Simulation summary

crystal	space group	case	theory	remark	result
L21 Fe2TiSi	-	(110) facet, t_film = 4.0 Å	BEEF-vdW	doubtful	largest spin moment on one atom 1.293 μB
Ba2CoB2O6	C2/m	-	TASK	not the ground state	largest spin moment on one atom 2.753 μB
rhombohedral CrRbSe2	R3m, #160	-	BLYP	-	largest spin moment on one atom 3.221 μB
trigonal RhLiKF6	P312, #149	(11-20) facet, t_film = 7.8 Å	r2SCAN+D3(BJ)	-	largest spin moment on one atom 0.611 μB
cubic FeNaFr2Cl6	Fm-3m, #225	-	r²SCAN	-	largest spin moment on one atom 4.073 μB
tetragonal FeMnCeGe2	I-4m2, #119	-	GGA-PBEsol	-	largest spin moment on one atom 2.361 μB
trigonal VCl3	P-31m, #162	-	MS1	-	largest spin moment on one atom 1.867 μB
Pd3V2S8	-	P substituting for S (3-fold site) in a sheet, 3.12% P	r²SCAN	-	largest spin moment on one atom 0.335 μB
Cu2Ge3O8	C2/m	(100) surface, 14.4 Å film	r2SCAN+D3(BJ)	not the ground state	largest spin moment on one atom 0.709 μB
trigonal ZnVSrF6	P312, #149	-	vdW-DF-cx	-	largest spin moment on one atom 2.746 μB
HfVO4	P2/c	-	r²SCAN	-	largest spin moment on one atom 0.833 μB
triclinic Na2H2Ni3P2O10	P-1, #2	-	GAM	-	largest spin moment on one atom 1.571 μB
Rb2CoNi2S4	Fmmm	-	r²SCAN	-	largest spin moment on one atom 1.069 μB
monoclinic MoZnF6	C2/m, #12	two-dimensional crystal, 1-layer-thick film	HSE06+SOC	-	largest spin moment on one atom 1.735 μB; largest orbital moment on one atom, in size 0.126 μB
orthorhombic Hf2MoNbO8	C222, #21	-	LAK	-	largest spin moment on one atom 2.450 μB
orthorhombic TiWHf2O8	Cmm2, #35	(100) facet, t_film = 10.0 Å	HSE	-	largest spin moment on one atom 0.921 μB